Simulation summary

| compound | symmetry | lab value | functional | ΔH_f [eV atom⁻¹] |
|---|---|---|---|---|
| orthorhombic Cs2Li2CrSe4 | #72 | - | r2SCAN+rVV10 | -1.21 |
| orthorhombic LuSBr | #59 | - | rev-vdW-DF2 | -2.01 |
| rhombohedral Li3SbSe3 | #161 | - | r²SCAN | -1.01 |
| orthorhombic EuAu2In | #63 | - | GGA-PBE | -0.62 |
| triclinic Fe2InO4 | #1 | - | r2SCAN+U | -1.69 |
| monoclinic Ag3V2F14 | #12 | - | r2SCAN+U | -2.21 |
| tetragonal SiO2 | #122 | SiO2 (α): formation enthalpy -3.146 eV/atom (single crystal, 298.15 K, calorimetry) | GGA-PBE | -2.66 |
| cubic Ra2TiTaO6 | #225 | - | r²SCAN | -3.21 |